amorphous Ta₄N with one added Pt atom, relaxation started from the biggest holes in the network, averaged over sites by r²SCAN (remark: a learned potential made the glass) -> QB(Pt) at the TS of the lowest-Ea hop -1.68 e, QTAIM atomic volume of Pt at the saddle point of the hop with the smallest migration barrier 22.6 Å³, atomic magnetic moment of Pt at the saddle of the minimum-barrier hop 0 Bohr magnetons, shortest interatomic distance to Pt at the saddle point of the minimum-barrier jump 2.48 Å